Simulation summary

V_O + 2F defect close to the orthorhombic HfO2(100)/amorphous SiO2 interface, 0.3 Å into the orthorhombic HfO2 from interface 1 | r2SCAN (remark: one site in one model; a metastable level in HSE06; the same calculation in HSE06 missed its lab check) | ε(+1/0) above the valence band of orthorhombic-phase HfO2: 0.49 eV